DFT results

Task: estimate the r2SCAN+rVV10 result for a C atom (bonded to O, and to Ti of the surface) of intact adsorbed CO on pristine TiN(100) (coverage 0.86 per nm²).
Answer: interatomic distance between bonded C and O atoms 1.14 Å, length of the C-Ti bond to the substrate 2.14 Å and perpendicular height above the outermost heavy atom of the adsorbate-free substrate 2.1 Å

Q: What does r2SCAN+rVV10 give for layered hexagonal (held flat) Al0.67Sc0.33N with In on 4.17% of the cation sites (stress-free, one quasi-random Al30Sc16In2N48 cell)?
A: The ECN of N is 4.5 and the mean bond length around N is 2.023 Å.

Q: What does PBEsol ΔSCF on r2SCAN+rVV10 geometries give for a surface Al atom (bonded to 5 O and F; 3.2 Å below the surface's top heavy atom; one of 10 alike) of fluorinated α-Al2O3(1-102), with 8.2 terminal F and 8.2 bridging F per nm² (remark: its lab check passed, but had no case like this; the surface is metastable, as it has a lower form)?
A: The Al 2p3/2 CLS relative to the substrate component is 0.30 eV.

Task: estimate the optB88-vdW//rev-vdW-DF2 result for the tungsten (110) surface with adsorbed HCOO (1.14 nm² cell).
Answer: average formation energy ΔE_form per adsorbed species at 0.9 adsorbates/nm², with gaseous H2O, CH4 and H2 as references -0.29 eV, average formation energy ΔE_form per adsorbed species at 7.0 adsorbates/nm², with gaseous H2O, CH4 and H2 as references -0.44 eV, average formation energy ΔE_form per adsorbed species at 7.9 adsorbates/nm², with gaseous H2O, CH4 and H2 as references -0.15 eV and average formation energy ΔE_form per adsorbed species at 8.8 adsorbates/nm², with gaseous H2O, CH4 and H2 as references 0.11 eV

Task: estimate the DFT (r2SCAN) result for a free-standing [010] NW (diameter 0.47 nm) of IrSi in Pnma (4 atoms per repeat, as Ir2Si2, 300 K, current along the wire) (remark: not checked against measurements; very sensitive to the Fermi level).
Answer: ballistic Landauer conductance 1.28 G₀, ballistic Landauer conductance per cross-sectional area G/A 0.569 ×10¹⁵ S/m², ballistic conductance per unit area relative to bulk 0.836 and conductivity relative to bulk at the same constant relaxation time 1.50

Task: estimate the ωB97M-V//ωB97X-D3(BJ) result for the gas-phase dissociation TiCl(OEt)⁻ → Ti(OEt)⁻ + Cl (remark: not checked against measurements).
Answer: energy change on dissociation at 0 K 5.46 eV

Q: What does harmonic transition-state theory on RPBE//rev-vdW-DF2 give for Al(C2H5)F* → Al(C2H5)* + F* on the Al-terminated Al3Ta(110) surface?
A: The log₁₀ of the forward rate constant kf (s⁻¹) at 200 °C is 7.2, the log₁₀ of the forward rate constant kf (s⁻¹) at 300 °C is 8.4 and the log₁₀ of the forward rate constant kf (s⁻¹) at 400 °C is 9.2.

Task: estimate the harmonic transition-state theory on optB88-vdW//rev-vdW-DF2 result for CHCHCCCH* dissociation to CHCHCCC* + H* on the NiSi(111) surface exposing both Ni and Si (remark: the same calculation in rev-vdW-DF2 missed its lab check on barriers).
Answer: log₁₀ of the forward rate constant kf (s⁻¹) at 200 °C -6.5, log₁₀ of the forward rate constant kf (s⁻¹) at 300 °C -3.0, log₁₀ of the forward rate constant kf (s⁻¹) at 400 °C -0.5 and log₁₀(k_−1/s⁻¹), reverse step, per site with θ = 1 for each reacting adsorbate, T = 300 °C 0.9

Q: What does HSE06 (relaxed in HSE06) give for interstitial F in amorphous In-Ga oxide (In:Ga = 1:2) (at a site where it rests at charge -1 as a fluoride ion, with F bonded to In at 2.11 Å, In at 2.13 Å, Fermi level at the conduction band minimum, against ½F2) (remark: a learned potential made the glass; not checked against measurements; one site in one model; includes a lasting rearrangement of the glass)?
A: The E_f (q = -1) is -3.15 eV.

Task: estimate the ωB97M-V/SMD//B3LYP-D4 result for aqueous acid attack by H3O⁺ on cluster-modeled HfO2 (Hf(OH)3-OHf(OH)3) with hydrolytic Hf-O bond rupture (3 further explicit waters, etchant at 1 mol/L, hydrolysis) (remark: this method missed its lab check; the metal has fewer neighbors than in many solids, so may react far more easily than its film; the metal may hold too few waters; ωB97M-V's barriers on metals are below measured ones; forms with a further bridge, which can be much lower, were left out).
Answer: gas-phase ΔEel part of the activation Gibbs energy at 25 °C 56.2 kJ/mol, solvation part of ΔG_act (continuum model, T = 25 °C) 4.9 kJ/mol, contribution of the zero-point energy change to the free energy of activation at 25 °C 1.9 kJ/mol, thermal contribution to the activation enthalpy (excluding zero-point energy) at 25 °C -5.7 kJ/mol and −TΔS contribution to ΔG‡ at 25 °C 12.2 kJ/mol

Q: What does r2SCAN+rVV10 give for OH-covered m-ZrO2(-111) with 4.5 nm⁻² bridge-bonded OH, after one-for-one Br-for-OH exchange of 1.5 OH nm⁻² (1.33 nm² cell)?
A: The mean Bader charge of added Br bonded to 1 Zr is -0.71 e and the average Br–Zr bond length of added Br bonded to 1 Zr is 2.779 Å.

Task: estimate the DFT (r2SCAN) result for the (11-29)[1-100] symmetric tilt grain boundary of hcp Ru.
Answer: smallest distance between two Ru atoms 2.37 Å

Q: What does HSE06 on r2SCAN geometries give for an In atom (bonded to 5 O and 1 H; to 5 O without the defect; 2.02 Å from the defect) at interstitial H (charge -1; as H on metal; nearest metals In at 2.0 Å, In at 2.0 Å, In at 2.7 Å, In at 3.1 Å and In at 3.2 Å) in amorphous ternary oxide containing indium and zinc in a mole ratio of 5 to 1 (remark: such values missed their lab check, which had only other elements; a learned potential made the glass; usually not the lowest form at this charge; includes a lasting rearrangement of the glass)?
A: The quadrupole coupling constant C_Q of ¹¹⁵In is 95 MHz.

Q: What does r2SCAN+rVV10 give for SiH4 adsorbed on the bare (111) facet of Cu (coverage 1.14 per nm², intact) (remark: this method missed its lab check)?
A: The E_slab+ads − E_slab − E_ads,free is -0.60 eV.

Q: What does r2SCAN+rVV10 give for individual W atom on a free-standing 1H-MoS2 membrane with a defect cut from its upper face by removing one Mo and three S atoms bonded to it (remark: this method missed its lab check)?
A: The Eb at the lowest-energy site, relative to the free atom (positive = bound) is 9.04 eV, the ΔETS for atom permeation, referenced to the gas-phase atom is -8.56 eV, the energy change on moving one W atom from the bulk to its most stable site is -0.68 eV, the ΔETS for passing through the sheet (ref. bulk W) is -0.20 eV, the energy of the most strongly bound site measured from the adatom state on the pristine sheet is -7.11 eV and the saddle-point energy for permeation through the sheet, relative to an adatom on the pristine sheet is -6.63 eV.

Q: What does ωB97M-V/C-PCM//B3LYP-D4 give for the aqueous cleavage of the Si-O bond of SiH2(OSiH3)-OSiH3 (a cluster model of hydrogen silsesquioxane) by acid hydrolysis with H3O⁺ (3 further explicit waters, etchant at 1 mol/L, associative path) (remark: this method missed its lab check; probably too high, as the hydronium must stay beside the bond)?
A: The free energy of the pre-reaction complex with respect to the isolated reactants at 25 °C is 46.4 kJ/mol, the first transition-state free energy with respect to infinitely separated reactants (silicon–oxygen bond formation and hydrogen transfer, 25 °C) is 81.4 kJ/mol, the free energy ΔG of the reaction intermediate referenced to infinitely separated reactants (adduct, 25 °C) is 68.3 kJ/mol, the free-energy change from the separated reactants to the second transition state (Si–O bond scission accompanied by hydrogen transfer) at 25 °C is 78.9 kJ/mol and the Gibbs free energy of the product complex relative to the separated reactants at 25 °C is 58.0 kJ/mol.

Task: estimate the ωB97M-V//PBE0-D3(BJ) result for gaseous SiI2.
Answer: spin multiplicity of the ground state 1

Q: What does DFT (r2SCAN) give for an In atom (bonded to 6 O; 3.52 Å from the defect) at an O vacancy holding one H (charge -1; as H on metal; the missing O was bonded to 2 Ga and 1 Zn; nearest metals Ga at 1.6 Å, Zn at 2.0 Å, In at 3.0 Å, Zn at 3.2 Å and Zn at 3.4 Å) in In-Ga-Zn oxide (amorphous, 1:1:2 metal atomic ratio) (remark: not checked against measurements; a learned potential made the glass; it may ionize in a larger cell; metals trap two of the electrons, and in HSE06 such forms are almost never as stable as charge +1; includes a lasting rearrangement of the glass; without the cell's charged background, about 0.2 eV higher per unit of positive charge; with the core hole its sign may differ)?
A: The initial-state In 1s binding energy relative to the average for indium in the defect-free film is -0.20 eV and the In 1s BE shift (initial state only, same atom, defective minus pristine) is 0.07 eV.

Task: estimate the detailed balance with unit sticking on rev-vdW-DF2 result for AlH3(ads) on Co(0001) (remark: this method missed its lab check on binding energies; some starts fell apart, so it may be short-lived).
Answer: lg(k_des/s⁻¹) at T = 200 °C -9.2, lg(k_des/s⁻¹) at T = 300 °C -4.8 and lg(k_des/s⁻¹) at T = 400 °C -1.7

Task: estimate the HSE06 on r2SCAN geometries result for an O atom (bonded to 1 In, 1 Ga and 1 Zn; 3.77 Å from the defect) at an O vacancy holding one H (charge -1; as H on metal; the missing O was bonded to 2 In, 1 Ga and 1 Zn; nearest metals Zn at 1.9 Å, Ga at 2.0 Å, In at 2.6 Å, In at 2.8 Å and Ga at 3.2 Å) in amorphous InGaZnO4 of low density (5.53 g/cm³) (remark: such values missed their lab check; a learned potential made the glass; metals trap two of the electrons, and in HSE06 such forms are almost never as stable as charge +1).
Answer: ¹⁷O C_Q 5.86 MHz

Task: estimate the ωB97M-V//ωB97X-D3(BJ) result for removal of a neutral OCH2CF3 fragment from ZnCl(OCH2CF3)⁺ in vacuum to leave ZnCl⁺ (remark: not checked against measurements).
Answer: energy change on dissociation at 0 K 2.34 eV

Task: estimate the rev-vdW-DF2 result for the Si-terminated NiSi2(111) surface with one Si atom at 4.6 Å depth replaced by In (remark: this method missed its lab check on pure metals).
Answer: substitution energy of In for Si (In referenced to gas-phase InH3 minus 3/2 H2, Si to solid Si) -1.24 eV

Q: What does rev-vdW-DF2//r2SCAN+rVV10 give for the reaction [C5H9O2]* + HfCp(NMe2)3 → NMe2* + [C5H9O2]Hf(C5H5)(NMe2)2 (HfCp(NMe2)3 = (cyclopentadienyl)tris(dimethylamido)hafnium) at a full inhibitor layer of pivalic acid (bound by tBuCOOH + OH* → C5H9O2* + H2O; 2.8 per nm²) on a-SiO2 (4.1 OH/nm²) (1.45 nm² cell) (remark: not checked against measurements; a spectator ligand has slipped on or left its metal; one patch of a glass that a learned potential made; the slab has a lower form)?
A: The ΔETS (vs. separated reactants) is 1.57 eV and the activation energy from the adsorbed state is 2.40 eV.

Task: estimate the B3LYP-D4/C-PCM result for the reaction of aqueous HF2⁻ with SiH(SiH3)2-Cl (a cluster model of Si after halogen etching) that breaks the Si-Cl bond (3 further explicit waters, etchant at 1 mol/L, associative path) (remark: this method missed its lab check; rough, as its top isn't a saddle).
Answer: rise in G at 25 °C evaluated between the same two points as the ωB97M-V barrier 32.4 kJ/mol

Q: What does transition-state theory on ωB97M-V//r2SCAN+rVV10 give for the reaction N-H* + Ru(tmm)(CO)3 → N-Ru(CO)3(tmm·H)* (Ru(tmm)(CO)3 = tricarbonyl(trimethylenemethane)ruthenium) at a full inhibitor layer of butylamine (bound by BuNH2 → C4H11N*; 1.7 per nm²), less one molecule per cell, on NH2/NH-terminated amorphous Si3N4 (4.3 NH2/nm², 4.3 NH/nm²) (1.16 nm² cell, gas at 10 Pa) (remark: not checked against measurements; a lower path may exist; from a constrained structure, not a true saddle; its edge-sharing tetrahedra may be unusually reactive; one patch of a glass that a learned potential made; the slab has a lower form; the true top may be higher; with estimated vibrations)?
A: The lg(k/s⁻¹) for the reaction starting from the adsorbed state, 250 °C is 1.6.

Task: estimate the optB88-vdW//rev-vdW-DF2 result for CHCHCCHCH(ads) on Mo(110) (remark: the same calculation in rev-vdW-DF2 missed its lab check).
Answer: ΔE_form (ref. CH4(g) and H2(g)) 3.36 eV

Q: What does PBE0-D3(BJ)//ωB97X-D3(BJ) give for the polar dissociation of an isolated RuI2(CO)2 molecule to RuI2(CO)⁻ and CO⁺ by electron impact (remark: not checked against measurements)?
A: The thermochemical threshold at 0 K is 12.69 eV.

Q: What does B2GP-PLYP-D3(BJ)//ωB97X-D3(BJ) give for the gas-phase dissociative electron attachment e⁻ + V(NEtMe) → V + NEtMe⁻ (remark: not checked against measurements; a ground state's spin is unsure)?
A: The thermochemical threshold at 0 K is 2.20 eV.

Q: What does DFT (r2SCAN) give for polar orthorhombic (Pca21) ZrO2 with Cd on 3.12% of the cation sites and compensating vacancies on 1.56% of the O sites (stress-free, one quasi-random Zr31CdO63 cell, uniform polarization reversal with the polar and spacer layers swapping roles) (remark: not checked against measurements)?
A: The polarisation switching barrier is 40.4 meV per formula unit, the total energy change on polarization reversal with the dopant configuration frozen is 15.5 meV per formula unit and the c-axis spontaneous polarization, half the polarization change on switching is 48.2 μC/cm².

Task: estimate the HSE06 on r2SCAN geometries result for an O atom (bonded to 3 In; 2.44 Å from the defect) at interstitial H (charge -1; as H on metal; nearest metals In at 1.9 Å, In at 1.9 Å, In at 2.6 Å, In at 2.6 Å and In at 3.8 Å) in In2O3 in the amorphous phase (remark: such values missed their lab check; a learned potential made the glass; usually not the lowest form at this charge).
Answer: ¹⁷O C_Q 6.32 MHz

Task: estimate the DFT (r2SCAN) result for In-doped polar orthorhombic HfO2 (Pca2₁) with In on 6.25% of cation sites and charge-compensating vacancies on 1.56% of O sites ((001) film at +2% biaxial strain, one quasi-random Hf30In2O63 cell, single domain, axis 1 the long one and 3 along the polarization as counted from fluorite) (remark: not checked against measurements).
Answer: stiffness matrix element C11 221 GPa, stiffness matrix element C22 368 GPa, stiffness matrix element C33 367 GPa, stiffness matrix element C23 110 GPa, stiffness matrix element C13 63 GPa and stiffness matrix element C12 68 GPa

Q: What does B3LYP-D4/C-PCM give for the rupture of the Si–N linkage of Si(OH)F2–NHSiH3 (a molecular model of silicon nitride) by HF and H3O⁺ acting together in water (3 further explicit waters, etchant at 1 mol/L, its parts already together, associative path) (remark: this method missed its lab check; ωB97M-V's Si-N barriers are far below those from measured etch rates)?
A: The rise in G at 25 °C evaluated between the same two points as the ωB97M-V barrier is 51.3 kJ/mol.